SiC (Pnma)
functional: r²SCAN
formation energy per atom: -0.23 eV/atom
experiment: SiC (phase not stated): formation enthalpy = -65.3 kJ/mol (298 K)

Cs1 Dy1 Se3 Zn1 (Cmcm, #63)
functional: r²SCAN
formation energy per atom: -1.67 eV/atom

BaCa(O2)2 (P-1)
functional: PBE0
formation energy per atom: -1.91 eV/atom

RuVO2F6 (P1)
functional: r²SCAN+rVV10
formation energy per atom: -2.29 eV/atom